Computed values

r2SCAN+rVV10 gives the reaction [C4H9S]* + SiH2I2 → I* + [C4H9S]SiH2I at a full inhibitor layer of butanethiol (bound by BuSH → C4H9S* + ½ H2; 5.6 per nm²) on bare TiN(100) (1.78 nm² cell) (remark: an unconfirmed saddle; other bonds change too; the reference layer relaxed to a lower form) a Bader charge of the reacting Ti atom at the transition state of 1.91 e, a Bader charge of the reacting S atom at the transition state of -0.58 e, a Bader charge of the reacting Si atom at the transition state of 2.39 e and a Bader charge of the reacting I atom at the transition state of -0.51 e.